{"compound": "gallium aluminum nitride GaAl₇N₈", "space_group": "Cm, no. 8", "system": "Er_Ga defect, an ordered alloy", "method": "DFT (r2SCAN)", "number of unpaired electrons outside 4f shells in charge state +1": 1, "number of unpaired electrons outside 4f shells in charge state 0": 0.0}
{"compound": "monoclinic hafnium(IV) oxide", "system": "Gd_Hf defect", "method": "DFT (r2SCAN)", "number of unpaired electrons outside 4f shells in charge state +1": 0.0, "number of unpaired electrons outside 4f shells in charge state 0": 1, "number of unpaired electrons outside 4f shells in charge state -1": 0.0}
{"compound": "C-type dysprosium sesquioxide", "system": "W_Dy defect, on the 8a site with 6 O neighbours at a mean 2.28 Å", "method": "DFT (r2SCAN)", "remark": "the spin is unsure", "number of unpaired electrons outside 4f shells in charge state +3": 0.0, "number of unpaired electrons outside 4f shells in charge state +2": 1, "number of unpaired electrons outside 4f shells in charge state +1": 2, "number of unpaired electrons outside 4f shells in charge state 0": 3, "number of unpaired electrons outside 4f shells in charge state -1": 2}
{"compound": "zircon (ZrSiO₄)", "system": "Gd_Si defect", "method": "DFT (r2SCAN)", "number of unpaired electrons outside 4f shells in charge state +3": 0.0, "number of unpaired electrons outside 4f shells in charge state +2": 1, "number of unpaired electrons outside 4f shells in charge state 0": 1, "number of unpaired electrons outside 4f shells in charge state -1": 0.0}
{"compound": "HfZrO4", "space_group": "Cmmm", "system": "Gd on Hf's site", "method": "DFT (r2SCAN)", "number of unpaired electrons outside 4f shells in charge state 0": 1, "number of unpaired electrons outside 4f shells in charge state -1": 0.0}
{"compound": "alpha-gallium sesquioxide", "space_group": "R3̄c, no. 167", "system": "Gd_Ga defect", "method": "DFT (r2SCAN)", "number of unpaired electrons outside 4f shells in charge state +1": 1, "number of unpaired electrons outside 4f shells in charge state 0": 0.0}
{"compound": "4H-carborundum", "system": "Gd_C defect, on the 2a site with 4 Si neighbours at a mean 1.89 Å", "method": "DFT (r2SCAN)", "number of unpaired electrons outside 4f shells in charge state +5": 0.0, "number of unpaired electrons outside 4f shells in charge state +4": 1, "number of unpaired electrons outside 4f shells in charge state +3": 0.0, "number of unpaired electrons outside 4f shells in charge state +2": 1, "number of unpaired electrons outside 4f shells in charge state +1": 0.0, "number of unpaired electrons outside 4f shells in charge state 0": 1}
{"compound": "ferroelectric orthorhombic zirconium(IV) oxide", "system": "Er_Zr defect", "method": "DFT (r2SCAN)", "number of unpaired electrons outside 4f shells in charge state +1": 0.0, "number of unpaired electrons outside 4f shells in charge state 0": 1, "number of unpaired electrons outside 4f shells in charge state -1": 0.0}
{"compound": "beta-Si3N4", "space_group": "P63/m", "system": "Gd on Si's site", "method": "DFT (r2SCAN)", "remark": "the spin is unsure", "number of unpaired electrons outside 4f shells in charge state 0": 1, "number of unpaired electrons outside 4f shells in charge state -1": 0.0}
{"compound": "2H-tungsten(IV) selenide", "system": "Er_W defect", "method": "r2SCAN+rVV10", "remark": "the spin is unsure", "number of unpaired electrons outside 4f shells in charge state -2": 1, "number of unpaired electrons outside 4f shells in charge state -3": 0.0}